Simulation summary

With r²SCAN, we obtain for Ge2 Pt7 Sc1 in I4/mmm a ρλ along the worst axis of 29.9 ×10⁻¹⁶ Ω m². With r²SCAN, we obtain for Ru1 Sc3 Si3 in Pnma a ρλ along the worst axis of 71.3 ×10⁻¹⁶ Ω m². Calculations on As2 Fe1 Ir1 Rb1 in I-4m2 with r²SCAN yield a ρλ along the worst axis of 135 ×10⁻¹⁶ Ω m². With r²SCAN, we obtain for Ag4 Au4 In1 in I4/mmm a ρλ along the worst axis of 11.8 ×10⁻¹⁶ Ω m². Calculations on Ba3 Pt4 Sn4 in Immm with r²SCAN yield a ρλ along the worst axis of 80.3 ×10⁻¹⁶ Ω m². Calculations on La3 Rh4 Zn4 in Immm with r²SCAN yield a ρλ along the worst axis of 34.6 ×10⁻¹⁶ Ω m². With r²SCAN, we obtain for Cu1 Rh3 Y4 in P4/mmm a ρλ along the worst axis of 12.8 ×10⁻¹⁶ Ω m². Calculations on Au1 La1 Ni1 in P21/c with r²SCAN yield a ρλ along the worst axis of 27.2 ×10⁻¹⁶ Ω m².